Calculated properties

DFT-r2SCAN gives Au substituting for Sn (site 2 of 2) in PbSn2O3 in P21/m (1 in 8) (remark: doubtful: it includes the strain energy of another functional's geometry) a substitutional energy of 2.60 eV.
DFT-PBEsol gives the (110) chromium disilicide surface in I4/mmm, No. 139 (thickness t = 6.5 Å) (remark: doubtful) a mean nearest-neighbour (NN) spacing of 2.413 angstrom, a film thickness t from the outermost nuclear positions of 4.362 angstrom and a minimum interatomic distance of 2.384 angstrom.
DFT-PBE gives a neutral O vacancy (site 1 of 5) in MgLa2GeO6 in Pmm2 (30-atom cell, from the pure elements) a defect formation energy of 3.54 eV.
PBE+D3(BJ) gives P_S (site 2 of 2) in tungsten sulfide selenide in P-6m2, No. 187 (on 1 of 12 sublattice sites) a substitutional energy of 1.77 eV.
HSE06@PBE predicts that the (001) rock-salt magnesium monosulfide surface in Fm-3m, No. 225 (thickness t = 7.8 Å) has an EA of 2.36 eV.
DFT-PBE gives Al substituting for Si (site 2 of 2) in Mg4SnSi3N8 in C2 (1 in 6) a lattice parameter along the a axis of 6.646 angstrom, a unit-cell parameter b of 8.556 angstrom, a lattice parameter c of 6.635 angstrom, an average nearest-neighbor distance at the 4-coordinate dopant site of 1.919 angstrom and a relative change in volume per atom of 1.518 %.
rigid-ion Morse (force field) gives the (100) surface of SnGeO4 in P-421m (9.3 Å film) a surface energy σ of 2.04 J m-2.
DFT-PBEsol gives Ni_Al[0] (next to 5 Al, 4 Ni and 4 Pt) in IrPtNiAl3 in P4mm, No. 99 (24 atoms/cell) a mean outward relaxation of the nearest neighbours around the defect of 0.000 angstrom and a maximum host-atom displacement of 0.094 angstrom.
MACE-MPA-0+D3(BJ) (machine-learned potential) predicts that Ti4N4SO in Cm has a volume of 16.8 Å3/atom.
MACE-MPA-0 (machine-learned potential) predicts that a neutral O vacancy (site 4 of 4) in Mg4Zn3O7 in C2/m (56-atom cell, from the pure elements) has a defect formation energy of 5.55 eV.
DFT-PBE gives the (110) rock-salt lanthanum monoarsenide surface in Fm-3m, No. 225 (thickness t = 6.6 Å) a mean nearest-neighbour (NN) spacing of 3.039 angstrom, a film thickness t from the outermost nuclear positions of 4.329 angstrom and a minimum interatomic distance of 2.999 angstrom.
PW91 gives the (0001) Pd3Zn surface in P63/mmc, No. 194 (thickness t = 4.5 Å) an E_vac − EF of 4.97 eV.
DFT-PBEsol gives the (11-20) FeCo3 surface in P-6m2, No. 187 (thickness t = 3.7 Å) an E_vac − EF of 4.38 eV.
DFT-PBE predicts that Pb substituting for Hf in HfTiBN in R3m (1 in 7) has an electronic DOS in a window of about ±0.4 eV centered on the Fermi energy of 0.346 states/eV per atom.
DFT-PBEsol predicts that a neutral Zr vacancy in ZrTiO4 in P2/c (36-atom cell) has a cell spin magnetic moment of 0.000 Bohr magnetons.
DFT-PBEsol gives the (100) surface of rutile GeO2 in P42/mnm (11.1 Å film) a mean nearest-neighbour (NN) spacing of 1.860 angstrom, a film thickness t from the outermost nuclear positions of 10.81 angstrom and a minimum interatomic distance of 1.822 angstrom.
revPBE predicts that the (010) surface of Mg2CdO3 in Immm (9.0 Å film) has an E_vac − E_VBM of 4.71 eV.
revPBE+D3(BJ) gives In_P[0] in ordered In0.5Ga0.5P0.5Sb0.5 in Pmm2, No. 25 (relative to the pure elements, supercell of 32 atoms) (remark: doubtful: it includes the strain energy of another functional's geometry) a defect formation energy of 1.51 eV.
HSE06@PBE predicts that the (100) ordered Si0.5Ge0.5 surface in Pmma, No. 51 (d_slab = 4.0 Å, hydrogen termination) has a calculated lowest direct bandgap of 2.848 eV.
HSE06@PBE predicts that a 2D sheet of ordered GeS0.5Se0.5 in Pm, No. 6 (layer count 2) (remark: doubtful) has an EA of 3.33 eV.
DFT-r2SCAN gives a (110) thin film of cobalt metal (t ≈ 8 Å, outermost Co atoms replaced with Ni) an electronic DOS in a window of about ±0.2 eV centered on the Fermi energy of 0.987 states/eV per atom, a near-EF spin polarization of -67.03 % and a largest local magnetic moment (spin contribution) of 1.976 Bohr magnetons.
rVV10 gives a 2D sheet of ordered Sn0.5Ge0.5S in Pmc21, No. 26 (1-layer-thick film) (remark: doubtful) an E_vac − E_VBM of 4.78 eV.
revTPSS predicts that In_Re in MoReS2Te2 in Imm2, No. 44 (on 1 of 4 sublattice sites) (remark: doubtful: it includes the strain energy of another functional's geometry) has a substitutional energy of 1.39 eV.
rev-vdW-DF2 predicts that a 2D sheet of GeBi2Te4 in R-3m, No. 166 (layer count 2) has an E_vac − E_VBM of 5.03 eV.